With HSE06 ΔSCF on r2SCAN+rVV10 geometries, we obtain for a surface Ge atom (bonded to 3 Ge, and to N of the adsorbate; 0.4 Å below the adsorbate-free surface's top heavy atom; one of 3 alike) beside reacted Sn(NMe2)4 (split into C6H18N3Sn (on Ge) and C2H6N (on Ge)) on bare Ge(100), with buckled dimers (p(2×2)) (coverage 0.78 per nm²) (remark: its lab check passed, but had no case like this; a 3p hole stands in for the 3d one; other products may be lower) a BE(Ge 3d5/2) relative to E_vac of the surface prior to adsorption (single-line experimental calibration) of 34.19 eV and a Ge 3d5/2 chemical shift referenced to the substrate's own Ge 3d5/2 line of 0.37 eV.
Calculations on a surface Ge atom (bonded to 3 Si, and to Zn of the adsorbate; 0.4 Å below the adsorbate-free surface's top heavy atom) beside reacted ZnEt2 (split into C2H5Zn (on Ge) and C2H5 (on Si)) on uncovered (100) face of Si0.5Ge0.5, reconstructed into asymmetric dimers with primitive (2×2) periodicity (coverage = 0.82/nm2) with HSE06 ΔSCF on r2SCAN+rVV10 geometries (remark: its lab check passed, but had no case like this; one random arrangement of the alloy; a 3p hole stands in for the 3d one; other products may be lower) yield a BE(Ge 3d5/2) relative to E_vac of the surface prior to adsorption (single-line experimental calibration) of 33.86 eV and a Ge 3d5/2 chemical shift referenced to the substrate's own Ge 3d5/2 line of -0.08 eV.